Simulation summary

We ran DFT (PBEsol) on YSi2 in I4/mmm (remark: without LO-TO splitting) and found that its maximum zone-center phonon frequency (no LO-TO splitting) is 489 cm^-1.

When AlSnTe3 in P-31m (-2% biaxial strain in the (0001) plane) is calculated with r²SCAN+rVV10, the volume per atom is 31 A^3/atom.

We ran TASK on ordered InP0.8As0.2 in I-4 and found that its electron effective mass is 0.10 m₀.

When TiGeO4 in C2/m is calculated with DFT (PBEsol) (remark: without LO-TO splitting), the maximum zone-center phonon frequency (no LO-TO splitting) is 792 cm^-1.

We ran HSE06 hybrid DFT on KSnAlF6 in P1 and found that its calculated bandgap energy is 5.9 eV.

We ran r2SCAN meta-GGA on YScCu2Ga2 in P-3m1 and found that its ΔHf is -0.6 eV per atom.

When AgCd2GaS4 in I-42m is calculated with r2SCAN meta-GGA, the ΔHf is -0.7 eV per atom.

When NiPdAg4 in Pmmm (on the lattice of PtPdAg4) is calculated with PBEsol+SOC, the density of electronic states g(E) within roughly 0.2 eV on either side of the Fermi level is 0.556 states/eV per atom.

When LiIrBiAsO6 in R3 is calculated with r2SCAN meta-GGA, the highest Γ-point phonon frequency of the simulation cell is 662.9 cm^-1.

When ordered AlP0.5Sb0.5 in R3m (+2.4% biaxial strain in the (0001) plane) is calculated with DFT (PBEsol), the volume per atom is 25 A^3/atom.

We ran r2SCAN meta-GGA on KTl2InBr4 in P2/m and found that its lowest Γ-point phonon frequency excluding acoustic modes (imaginary reported as negative) is 17.38 cm^-1, its ε∞ (isotropic average) is 4.190 and its direction-averaged n(0) is 2.047.

We ran DFT (PBEsol) on ScAgSe2 in P-3m1 and found that its calculated smallest direct gap is 0.962 eV.

When SnPbSi4C2Ge4 in Cm is calculated with DFT (PBEsol) (remark: doubtful: it relaxed to a cell whose proportions differ from the given one's by over 8%), the density of electronic states g(E) within roughly 0.4 eV on either side of the Fermi level is 0.077 states/eV per atom and the mixing enthalpy with respect to P3m1 SnSi2CGe2 and P3m1 PbSi2CGe2 is -1.795 meV per atom.

When Ga3PAs2 in P63mc is calculated with HSEsol, the calculated smallest direct gap is 1.520 eV.

We ran DFT (PBEsol) on LaTi2PdRh in I4mm and found that its density of electronic states g(E) within roughly 0.2 eV on either side of the Fermi level is 0.825 states/eV per atom, its Hill shear modulus is 34.29 GPa, its polycrystalline Young's modulus (Hill) is 93.72 GPa, its single-crystal elastic constant C11 is 184.6 GPa, its single-crystal elastic constant C12 is 85.60 GPa and its single-crystal elastic constant C13 is 92.33 GPa.

When Ta2VCN2 in Cm is calculated with DFT (PBEsol), the lowest Γ-point phonon frequency excluding acoustic modes (imaginary reported as negative) is 157.2 cm^-1, the λep is 0.342 and the electron MFP at 300 K is 4.697 nm.